bare β-Ga2O3 (010) surface, Cl atom (bonded to Ga of the surface; accepting an H bond from O) of reacted HCl (split into Cl (on Ga) and H (on O)), coverage 0.73 × 10¹⁴ cm⁻² by PBEsol ΔSCF on r²SCAN+rVV10 geometries (remark: its lab check passed, but had no case like this; the surface is metastable, as it has a lower form; other products may be lower) -> core-level Cl 2p3/2 binding energy (from the vacuum level of the adsorbate-free surface, calibrated to one measured line) 204.65 eV
a free-standing (001) film of 2 cation layers cut from polar orthorhombic (Pca21) HfO2, polar axis c, with 2 H2O taken up on each face per 26 Å² cell by r²SCAN on r²SCAN+rVV10 geometries (remark: not checked against measurements) -> energy of the crystal that it was cut from relative to the bulk monoclinic (P21/c) phase 61.7 meV per cation
amorphous 3:2:1 indium-gallium-zinc oxide, Zn atom (neighbours O at 1.87, 1.91 and 2.03 Å; nearest metal Zn at 3.13 Å; 2.4 Å from the defect) at interstitial H (charge +1; as a hydroxyl; nearest metals Zn at 2.4 Å, In at 2.6 Å, Zn at 2.8 Å, Ga at 3.2 Å and Ga at 3.4 Å) by HSE06 on r²SCAN geometries (remark: such values missed their lab check; a learned potential made the glass) -> quadrupole coupling C_Q of ⁶⁷Zn 47.4 MHz, field-gradient asymmetry η 0.71
a single Ag adatom at a close-packed step of V(110) by PBEsol (remark: the same calculation in r2SCAN+rVV10 missed its lab check on metal adatoms) -> adsorption energy at the step's foot, from the free atom (negative if bound) -3.565 eV
amorphous 10:1:1 indium-gallium-zinc oxide, In atom (neighbours O at 2.00, 2.08, 2.09, 2.15 and 2.59 Å; nearest metal Zn at 3.06 Å; 3.72 Å from the defect) at an O vacancy (charge +1; the missing O was bonded to 3 In; nearest metals In at 2.2 Å, In at 2.3 Å, In at 2.8 Å, Zn at 3.6 Å and In at 3.7 Å) by LAK on r²SCAN geometries (remark: not checked against measurements; a learned potential made the glass; it may ionize in a larger cell; the isotropic part lacks core polarization; this form is never the stable one in HSE06) -> isotropic ¹¹⁵In hyperfine coupling 57.6 MHz, principal ¹¹⁵In hyperfine value (smallest in size) 56.6 MHz, principal ¹¹⁵In hyperfine value (middle in size) 57.5 MHz, principal ¹¹⁵In hyperfine value (largest in size) 58.7 MHz
cubic Y2O3, Al–Si defect pair (Al_Y–Si_Y), charge +1, on the Y site with 6 O at 2.28 Å and the Y site with 6 O at 2.25 to 2.33 Å, atom: Al with 5 O at 1.84 to 2.07 Å, part of the defect by PBEsol ΔSCF on r²SCAN geometries (remark: such values missed their lab check, which had only other elements) -> core-level Al 2p binding-energy shift (relative to Al on Y's site at charge 0) 0.14 eV
adlayer of CH3C on Al/Cu-terminated θ-CuAl2(101), surface cell area 1.41 nm² by rev-vdW-DF2 (remark: not checked against measurements; the surface itself rearranges; at best metastable in rev-vdW-DF2) -> mean formation energy per adsorbate (7.1 per nm², against CH4(g) and H2(g)) 2.36 eV
amorphous Ga-Zn oxide (Ga:Zn = 1:5), Zn atom (with a share of the trapped electrons; neighbours O at 2.02, 2.03 and 2.24 Å; nearest metal Zn at 2.45 Å; 3.75 Å from the defect) at interstitial H (charge -1; as a hydroxyl; nearest metals Ga at 2.4 Å, Zn at 2.6 Å, Zn at 2.7 Å, Zn at 2.8 Å and Zn at 2.8 Å) by HSE06 ΔSCF on r²SCAN geometries (remark: not checked against measurements; a learned potential made the glass; metals trap two of the electrons, and in HSE06 such forms are almost never as stable as charge +1; includes a lasting rearrangement of the glass; without the cell's charged background, about 0.2 eV higher per unit of positive charge) -> core-level Zn 2p binding-energy shift (relative to its element's mean in the defect-free film) -0.14 eV
amorphous Al3O3N with one added Mo atom, total charge +2, sample mean over the set of cells by r²SCAN+rVV10 on r²SCAN geometries (remark: not checked against measurements; a learned potential made the glass; a lower path may be missing) -> barrier to migrate 10 Å from its lowest site 3.56 eV
the aqueous cleavage of the In-N bond of InCl2(H2O)-NHIn(OH)2(H2O) (a cluster model of InN) by HF with H3O⁺, 3 further explicit waters, etchant at 1 mol/L, its parts already together, a path on which the metal first binds the new group by LC-ωPBE-D3(BJ)/SMD//B3LYP-D4 (remark: this method missed its lab check; the change with temperature is unreliable; the metal has fewer neighbors than in many solids, so may react far more easily than its film; the metal may hold too few waters; ωB97M-V's barriers on metals are below measured ones; forms with a further bridge, which can be much lower, were left out) -> log10 of the Eyring rate per bond in s⁻¹ (80 °C, 1 mol/L of preassociated etchant) 2.8
alpha-quartz SiO2 [P3_221, trigonal], Al–Hf defect pair (Al_Si–Hf_Si), charge 0, C1 symmetry, local vibrational mode: the only one, mostly of atoms other than the defect's Al, in a phonon gap by HSE06 at r²SCAN's lattice (remark: its lab check passed, but had no case like this) -> harmonic wavenumber 1043 cm-1
amorphous In-Ga-O with In:Ga = 3:1, O atom (neighbours Ga at 1.90 Å (which has 4 O), In at 2.08 Å (7 O), In at 2.16 Å (6 O), In at 2.39 Å (6 O)), melt-quench model no. 8, without defects, 1 eV smearing, energy calibration from the experimental ZnO peak position by LAK with a full core hole on r²SCAN geometries (remark: such values missed their lab check; a learned potential made the glass) -> onset of the O K-edge absorption (where the cross-section reaches 0.25 Mb) 532.46 eV, centroid of the O K-edge absorption (over 528 to 548 eV) 538.25 eV, peak energy of the O K-edge absorption (1st of 2 peaks) 534.4 eV, peak energy of the O K-edge absorption (2nd of 2 peaks) 537.1 eV
MgZnO2 (Pmc21) with Nb on 6.25% of the Mg sites (1.3×10²¹ cm⁻³), ordered alloy, periodic array of neutral dopants, at the undoped r2SCAN lattice by r²SCAN (remark: the same calculation in HSE06 missed its lab check) -> change from spin-orbit coupling in the optical effective mass (undoped host with as many electrons in rigid bands) 0.0 %
amorphous Ga-Zn-O with Ga:Zn = 5:1, Ga atom (with a share of the trapped electrons; neighbours O at 1.82, 1.85, 1.90 and 1.91 Å; nearest metal Ga at 2.80 Å; 2.4 Å from the defect) at an O vacancy (charge 0; the missing O was bonded to 3 Ga; nearest metals Ga at 1.5 Å, Ga at 1.8 Å, Ga at 2.4 Å, Zn at 3.2 Å and Ga at 3.5 Å) by r²SCAN (remark: such values missed their lab check; a learned potential made the glass; the sign means little, as η is near 1) -> quadrupole coupling C_Q of ⁷¹Ga 17.2 MHz, field-gradient asymmetry η 0.96
AlN, Ca–Zn defect pair (Ca_Al–Zn_Al), charge +1, spin 3/2, about Cs symmetry, nucleus: Al with 4 N at 1.86 to 1.90 Å, 1.9 Å from the atom with the most spin, mean of 2 alike, the higher in isotropic coupling's size of 2 such by r²SCAN on HSE06 geometries (remark: a state with opposed spins is lower; the ground state is unsure; the isotropic part lacks core polarization) -> isotropic ²⁷Al hyperfine coupling a -8.59 MHz, axial ²⁷Al hyperfine coupling b (A∥ = a + 2b) 0.21 MHz
amorphous As2Se3, one He atom, at one cell's bottleneck, centred 2.15 Å from the nearest atom of the undisturbed glass, closest contact He to Se 2.62 Å by PBE0-D3(BJ) on r²SCAN+rVV10 geometries (remark: not checked against measurements; a learned potential made the glass; the top is approximate, as no saddle converged) -> barrier to permeation (highest point of the easiest path through the glass, relative to the free gas) 0.42 eV, barrier to diffusion (highest point of the easiest path through the glass, relative to the lowest site) 0.42 eV
Si(110):H (1 H per top Si), etch step (*Si)(*SiH)SiBr2 + Br2(g) → (*SiH)SiBr3 + *SiBr (Br2 breaking the Si-Si back bond; once the site has reacted with 1 HBr), 1.25 nm² surface cell by HSE06-D3(BJ)//r²SCAN+rVV10 (remark: its k-points omit Γ, so the gap may be too wide) -> theoretical gap of the thin slab with its surface states (before the step) 2.43 eV, highest occupied level of the slab (before the step, relative to vacuum) -5.82 eV, lowest unoccupied level of the slab (before the step, relative to vacuum) -3.39 eV, theoretical gap of the thin slab with its surface states (with the products adsorbed) 2.52 eV
amorphous In-Ga-O with In:Ga = 1:2, O atom (bonded to 2 Ga; 1.65 Å from the defect) at interstitial H (charge +1; as a hydroxyl; nearest metals Ga at 2.4 Å, In at 2.8 Å, Ga at 2.8 Å, In at 3.0 Å and Ga at 3.1 Å) by r²SCAN (remark: such values missed their lab check; a learned potential made the glass) -> quadrupole coupling C_Q of ¹⁷O 5.11 MHz, field-gradient asymmetry η 0.60
hydroxylated anatase TiO2(001), with 4.7 terminal OH per nm², surface O atom (bonded to 2 Ti, and to Hf of the adsorbate; 1.3 Å below the adsorbate-free surface's top heavy atom; one of 2 alike) beside intact adsorbed HfBr4, coverage 0.78 per nm² by PBEsol ΔSCF on r²SCAN+rVV10 geometries (remark: its lab check passed, but had no case like this; the real surface's full reconstruction is left out) -> core-level O 1s binding energy (from the vacuum level of the adsorbate-free surface, calibrated to one measured line) 535.52 eV, core-level O 1s binding-energy shift (relative to the substrate's own line) -0.16 eV
reaction TiI4(g) + 3/2 Si3H8(g) → TiSi2(s) + SiI4(g) + 3 H2(g) + 3/2 SiH4(g) by rev-vdW-DF2 (remark: this method missed its lab check, putting depositions too far uphill) -> electronic reaction energy -0.50 eV, reaction free energy with each gas at 1 bar (200 °C) -1.83 eV, reaction free energy with each gas at 1 bar (300 °C) -2.07 eV, reaction free energy with each gas at 1 bar (400 °C) -2.32 eV
short-circuited Pt/o-Hf0.5Zr0.5O2/Pt heterostructure (polar Pca2_1 phase, all layers (111)-oriented), 6 cation planes thick, ordered alloy, fcc Pt strained to fit the film, abrupt single-domain model, polarization counted from cubic fluorite, with 1/2 N added for each outermost cation at its top interface, polarized away from the top interface, at the interface that the polarization points toward by r²SCAN+rVV10 (remark: not checked against measurements; an electrode reconstructed) -> areal density of contacts from the film's O to the electrode's Pt 6.6 per nm², shortest length of contacts from the film's O to the electrode's Pt 2.06 Å, mean length of contacts from the film's O to the electrode's Pt 2.12 Å, areal density of contacts from the film's Hf to the electrode's Pt 13.3 per nm², shortest length of contacts from the film's Hf to the electrode's Pt 2.85 Å, mean length of contacts from the film's Hf to the electrode's Pt 3.27 Å
conversion of 5 TiCl4 and 13 SiH3N(CH3)2 gas molecules into one formula unit of solid Ti5Si3 plus 13 CH3NCH2, 10 SiCl2 and 26 H2 in the gas phase by optB88-vdW//rev-vdW-DF2 (remark: this method missed its lab check, putting depositions too far uphill) -> electronic reaction energy 35.65 eV, reaction free energy with each gas at 1 bar (200 °C) 12.84 eV, reaction free energy with each gas at 1 bar (300 °C) 8.81 eV, reaction free energy with each gas at 1 bar (400 °C) 4.75 eV
NbC [Fm-3m, cubic], vacancy-mediated Rh diffusion, substitutional on the C site, paired with V_C by RPBE on r²SCAN geometries (remark: the same calculation in r2SCAN missed its lab check; the ideal crystal is unstable in this method) -> activation energy of diffusion at a fixed vacancy concentration 2.51 eV
uncovered (111) face of iridium, C atom (in C8H20N2Si; bonded to 3 H and C; one of 4 alike) of reacted SiH2(NEt2)2 (split into C8H20N2Si (on Ir) and 2 × H (on Ir)), coverage 0.63 × 10¹⁴ cm⁻² by r²SCAN+rVV10 (remark: other products may be lower) -> bond length C-H 1.09 Å, bond length C-C 1.52 Å, height above the adsorbate-free surface's top heavy atom 4.4 Å
shorted capacitor of polar (Pca21) ZrO2 (001) on Ti-ended TiN(111) and under Mo(110), 8 cation planes thick, rock-salt TiN and bcc Mo strained to fit the film, abrupt single-domain model, polarization counted from cubic fluorite by r²SCAN+rVV10 (remark: not checked against measurements) -> energy difference between the polarities (polarized up minus down) -0.67 J/m², voltage on the top electrode that makes both polarities equally stable (to first order) 0.68 V
amorphous 2:3:1 indium-gallium-zinc oxide, Ga atom (bonded to 5 O; 3.84 Å from the defect) at an O vacancy holding one H (charge -1; as H on metal; the missing O was bonded to 1 In, 1 Ga and 1 Zn; nearest metals In at 1.8 Å, Zn at 2.1 Å, Ga at 2.3 Å, In at 3.2 Å and In at 3.3 Å) by r²SCAN (remark: not checked against measurements; a learned potential made the glass; it may ionize in a larger cell; metals trap two of the electrons, and in HSE06 such forms are almost never as stable as charge +1; includes a lasting rearrangement of the glass; without the cell's charged background, about 0.2 eV higher per unit of positive charge; with the core hole its sign may differ) -> initial-state Ga 1s binding-energy shift (relative to its element's mean in the defect-free film) 0.25 eV, initial-state Ga 1s binding-energy shift (relative to the same atom without the defect) -0.16 eV
aqueous-phase scission of the titanium–oxygen bond in Ti(OH)3-OTi(OH)3 (a molecular model for TiO2) by the HF2⁻ ion, 6 extra explicit H2O, [etchant] = 1 M, incoming ligand coordinates to the metal first by ωB97M-V/C-PCM//B3LYP-D4 (remark: this method missed its lab check; includes the metal's uptake of water; the metal may hold too few waters; forms with a further bridge, which can be much lower, were left out) -> Gibbs energy of the reactant complex relative to the separated reactants (25 °C) -27.0 kJ/mol, Gibbs energy of the first transition state relative to the separated reactants (Ti-F forms, 25 °C) -14.1 kJ/mol, Gibbs energy of the first intermediate relative to the separated reactants (with the bond whole and a new group other than water on the metal, 25 °C) -40.1 kJ/mol, Gibbs energy of the second transition state relative to the separated reactants (Ti-F forms, 25 °C) -19.0 kJ/mol, Gibbs energy of the second intermediate relative to the separated reactants (with the bond whole and a new group other than water on the metal, 25 °C) -66.1 kJ/mol, Gibbs energy of the third transition state relative to the separated reactants (Ti-O breaks, 25 °C) -25.2 kJ/mol
dissociation of adsorbed Ta(CH3)3Cl2 into adsorbed Ta(CH3)2Cl2 and CH3 on Si-terminated TaSi2(10-12) with 6.5 preadsorbed I atoms per nm², surface cell area 1.53 nm² by harmonic transition-state theory on RPBE//rev-vdW-DF2 (remark: the surface itself rearranges; the layer rearranges into a higher form than its reference, and a lower one may exist; the search may have missed a lower arrangement of the layer; only an estimate, as no saddle converged; may be too fast, as any rise to the separated fragments isn't counted) -> log10 of the reaction probability per collision from the gas (300 °C, if the layer doesn't block it) -34.2
substitutional Mo on Ni sites at the NiAl(110)/O-terminated α-quartz SiO2(0001) coincidence interface, substitution at the most compressed Ni site, coverage one solute per 1.74 nm², 15 and 8 surface cells matched, relative rotation 30°, SiO2 strained 2.9% and 0.8% by r²SCAN (remark: not checked against measurements; an idealized interface, with no sites tried inside the SiO2; the partner has distorted) -> segregation energy from a substitutional site in bulk NiAl (negative if bound) -0.34 eV
dissociation of adsorbed SiHCl3 into SiCl3* and H* on the Ni/Si-terminated (111) surface of NiSi at a Cp precoverage of 1.9 nm⁻², surface cell area 1.54 nm² by rev-vdW-DF2 (remark: this method missed its lab check on clean surfaces' barriers; the saddle is mainly another motion than the bond's breaking; the clean surface's cell may differ in width) -> energy of the transition state less that on the clean surface, both relative to the gas -0.13 eV
amorphous In-Ga-O with In:Ga = 2:1, O atom (of a hydroxyl; neighbours Ga at 1.99 Å (which has 5 O), Ga at 2.01 Å (6 O), In at 2.31 Å (6 O); H at 1.022 Å; 1.02 Å from the defect) at interstitial H (charge +1; as a hydroxyl; nearest metals Ga at 2.4 Å, Ga at 2.4 Å, Ga at 2.4 Å, In at 2.8 Å and In at 2.9 Å), 1 eV broadening, energies calibrated against the measured ZnO peak by r²SCAN with a full core hole (remark: such values missed their lab check; a learned potential made the glass) -> onset of the O K-edge absorption (where the cross-section reaches 0.25 Mb) 533.53 eV, centroid of the O K-edge absorption (over 528 to 548 eV) 540.15 eV, peak energy of the O K-edge absorption (1st of 2 peaks) 535.0 eV, peak energy of the O K-edge absorption (2nd of 2 peaks) 540.8 eV
HfO2 (polar orthorhombic, No. 29) doped with La and Mo on 12.5% and 6.25% of the cation sites respectively, zero stress, one Hf26La4Mo2O64 special quasirandom structure (SQS) by r²SCAN+rVV10 (remark: not checked against measurements) -> mean optical permittivity 4.90